DFT results

Within r²SCAN, Ga10PdTi4Zn in P4/mmm, #123 is found to have a bulk modulus of 119 GPa.
Ni3Pt7B in P3m1 was studied in r²SCAN, where its modulus of rigidity equals 74 GPa and its Young's modulus of elasticity equals 201 GPa.
Within r²SCAN, AgCu5Li11NaSn6 in P3m1, #156 is found to have an E_form of -0.30 eV atom⁻¹.
Within r²SCAN, Cu2O13W4 in Cc, #9 is found to have a calculated minimum direct band gap of 0.39 eV.
Within HSE, Sr2TiGeO6 in P4/mmm is found to have a calculated VBM–CBM gap of 3.33 eV.
Ca2AuN in R-3m was studied in HSE, where its calculated VBM–CBM gap equals 1.33 eV.
Ru2VSi in Fm-3m was studied in r²SCAN, where its crystal density equals 9.11 g/cm3, its cohesion energy equals 6.13 eV atom⁻¹ and its Fermi-level density of states equals 0.511 per eV per atom.
Within r²SCAN+rVV10, MgHfPt2Sb2 in P-4m2 is found to have a modulus of rigidity of 56 GPa and a Young's modulus of elasticity of 145 GPa.
Within r²SCAN, Hf2N5Sc3 in R-3m, #166 is found to have an E_form of -2.13 eV atom⁻¹.
Within r²SCANh, double perovskite CuLa2O6Rh is found to have a magnetic moment of 0.20 μB per atom.
Within r²SCAN+U, at the excited state's structure, B3LuO9Sr3 in R-3, #148 (site: Lu2) is found to have a Ce³⁺ 5d level depth below the CBM of 1.38 eV.
AlGaS3 in Cc, #9 was studied in r²SCAN+rVV10, where its mean atomic volume equals 21.4 A^3/atom.
Ga2IrLa3Y3 in P-62m, #189 was studied in GGA-PBEsol, where its calculated VBM–CBM gap equals 0.00 eV.
Ir2MoOs in Cmcm, #63 was studied in r²SCAN, where its bulk modulus equals 375 GPa.
Within r²SCAN, CsO5Sc3 in Pnma, #62 is found to have a magnetic moment of 0.00 μB per atom.
C6CdTe4TlZr12 in P-6, #174 was studied in r²SCAN, where its mean atomic volume equals 18.3 A^3/atom.
As2CaSi in I-42d, #122 was studied in r²SCAN, where its E_form equals -0.70 eV atom⁻¹.
Within HSE, InLiMg14S15Se in P2/m, #10 is found to have a calculated VBM–CBM gap of 2.76 eV.
Within r²SCAN, Hf2KN5OSr2Ti in P4/nmm, #129 is found to have a calculated VBM–CBM gap of 1.15 eV.
Ag2Sc3Zn2 in Immm, #71 was studied in r²SCAN, where its E_form equals -0.26 eV atom⁻¹.
Within r²SCAN, AgAlMgTe4Zn in I-4, #82 is found to have a magnetic moment of 0.00 μB per atom.
C4Nb3W in R-3m, #166 was studied in r²SCAN+rVV10, where its mean atomic volume equals 11.0 A^3/atom.
Cu2Ga6Ti3Zn in Cmmm, #65 was studied in r²SCAN+rVV10, where its E_form equals -0.43 eV atom⁻¹.
PtY2(011) in Pnma, #62 was studied in r²SCAN, where its surface energy equals 1.19 J/m2.
Gd3TiO5N in Cmc21 was studied in HSE, where its calculated minimum direct band gap equals 4.52 eV, its calculated electronic band gap E_g with SOC included equals 4.34 eV, its crystal density equals 7.20 g/cm3 and its energy relative to competing phases equals 34 meV per atom.
As4Be3Ga4Te4Zn in P222_1, #17 was studied in r²SCAN, where its magnetic moment equals 0.00 μB per atom.
CaIn2Te2 in R-3m, #166 was studied in r²SCAN+rVV10, where its crystal density equals 5.45 g/cm3, its energy relative to competing phases equals 56 meV per atom and its cohesion energy equals 3.38 eV atom⁻¹.
Within r²SCAN+rVV10, CuIn31P31At in Cm is found to have a mean atomic volume of 25.6 A^3/atom.
Pb2Pd5Zr in I4/mmm, #139 was studied in a learned potential, on a structure that the potential relaxed and DFT didn't, where its volume after relaxation with a machine-learning interatomic potential instead of DFT equals 19.32 A^3/atom, its E_f (MLIP energy and geometry, not DFT-relaxed) equals -0.486 eV atom⁻¹ and its energy relative to competing phases from a machine-learning potential, on a geometry optimized with the potential but not with DFT equals 106 meV per atom.
Within r²SCAN, N20Y9Zr10 in R-3m, #166 is found to have a mean atomic volume of 13.2 A^3/atom.
Within DFT-LDA, La7Nb in Fm-3m, #225 is found to have a magnetic moment of 0.00 μB per atom.
CuGa3Te5 in P2_13, #198 was studied in r²SCAN+rVV10, with faces that a learned potential relaxed and DFT didn't, where its 5 nm particle formation energy from slabs optimized with a machine learning potential rather than DFT equals -0.211 eV atom⁻¹.